Calculated properties

RhFeSc in Imma, +3% biaxial strain in the (001) plane; PET-OMat-S (machine-learned potential); strain-induced change in total energy 13.86 meV/atom; average in-plane stress (tensile positive) 4.724 GPa
ordered Sc₀.₂₅In₀.₂₅Al₀.₅N in I4̄, +2% biaxial strain in the (001) plane; MACE-MPA-0 (machine-learned potential); strain-induced change in total energy 4.252 meV/atom; average in-plane stress (tensile positive) 2.568 GPa
PbSiGe₆ in Amm2, -1.6% uniaxial strain along [010]; DFT (PBEsol); strain-induced change in total energy 1.866 meV/atom; uniaxial stress σ (positive in tension) -1.587 GPa
ordered CdSe₀.₅Te₀.₅ in P3m1, +0.75% biaxial strain in the (0001) plane; SevenNet-l3i5 (machine-learned potential); strain-induced change in total energy 0.763 meV/atom; average in-plane stress (tensile positive) 0.488 GPa
BN in Fmm2, -3% uniaxial strain along [001]; GFN1-xTB (tight binding); strain-induced change in total energy 20.77 meV/atom; uniaxial stress σ (positive in tension) -24.09 GPa
ordered CoGe₀.₂₅Si₀.₇₅ in R3, +3% biaxial strain in the (0001) plane; DFT (PBEsol); strain-induced change in total energy 23.52 meV/atom; average in-plane stress (tensile positive) 11.12 GPa
rocksalt LiH, -3% biaxial strain in the (111) plane; DFT (PBEsol); strain-induced change in total energy 5.906 meV/atom; average in-plane stress (tensile positive) -3.631 GPa
ordered Sn₀.₃₇₅Si₀.₁₂₅Ge₀.₅ in P4̄3m, -0.8% biaxial strain in the (001) plane; GFN1-xTB (tight binding); strain-induced change in total energy 0.860 meV/atom; average in-plane stress (tensile positive) -0.649 GPa
antifluorite Li₂O, +1.2% biaxial strain in the (110) plane; DFT (PBE) (remark: doubtful: it includes the strain energy of another functional's geometry); strain-induced change in total energy -0.475 meV/atom
Mo₂W₂Ta in Fmm2, +0.75% shear strain between [001] and [100]; PET-OMat-S (machine-learned potential); strain-induced change in total energy 0.296 meV/atom; shear component of the stress tensor 0.760 GPa
MgSbF₅ in P2₁/c, +1.6% biaxial strain in the (010) plane; DFT (PBE); strain-induced change in total energy 0.956 meV/atom; average in-plane stress (tensile positive) 1.042 GPa
KMoS2 in P-1, +2% uniaxial strain along [100]; DFT (PBE); strain-induced change in total energy 3.001 meV/atom; uniaxial stress σ (positive in tension) 2.377 GPa
Ni₂Co₂RuFe in Pm, +2% uniaxial strain along [010]; PET-OMat-S (machine-learned potential); strain-induced change in total energy 2.865 meV/atom; uniaxial stress σ (positive in tension) 3.881 GPa
double perovskite NbYBa₂O₆, +5.4% shear strain between [110] and [001]; PET-OMAD-S (machine-learned potential); strain-induced change in total energy 4.977 meV/atom; shear component of the stress tensor 3.365 GPa
HfTi3O8 in Cm, +2.4% biaxial strain in the (010) plane; SevenNet-l3i5+D3(BJ) (machine-learned potential); strain-induced change in total energy 13.11 meV/atom; average in-plane stress (tensile positive) 6.580 GPa
rocksalt PbTe in Fm3̄m, +2.4% uniaxial strain along [001]; DFT (PBE); strain-induced change in total energy 6.394 meV/atom; uniaxial stress σ (positive in tension) 2.257 GPa
Al₂AgNi in R3m, -3% biaxial strain in the (0001) plane; DFT (PBEsol) (remark: doubtful); strain-induced change in total energy 19.98 meV/atom
4H-Ge in P6₃/mmc, +1.5% biaxial strain in the (0001) plane; Tersoff (force field); strain-induced change in total energy 5.673 meV/atom; average in-plane stress (tensile positive) 2.606 GPa
rocksalt YN, -1.5% uniaxial strain along [110]; DFT (PBE); strain-induced change in total energy 3.337 meV/atom; uniaxial stress σ (positive in tension) -4.589 GPa
Al₃NiCo in R3m, -3% biaxial strain in the (0001) plane, other dimensions held; EAM (force field); strain-induced change in total energy 30.73 meV/atom; average in-plane stress (tensile positive) -13.13 GPa
ScVC2 in R-3m, -1.2% biaxial strain in the (10-10) plane; PET-OMat-S (machine-learned potential); strain-induced change in total energy 4.484 meV/atom; average in-plane stress (tensile positive) -5.701 GPa
Pb2SSe in R-3m, +3% biaxial strain in the (11-20) plane, other dimensions held; DFT (PBE); strain-induced change in total energy 17.04 meV/atom; average in-plane stress (tensile positive) 3.017 GPa
rocksalt SrTe, -1% uniaxial strain along [111]; CHGNet 0.3.0 (machine-learned potential); strain-induced change in total energy 0.138 meV/atom; uniaxial stress σ (positive in tension) -0.126 GPa
NaAgClBr in R3m, -1.5% biaxial strain in the (0001) plane; DFT (PBEsol); strain-induced change in total energy 1.532 meV/atom; average in-plane stress (tensile positive) -0.656 GPa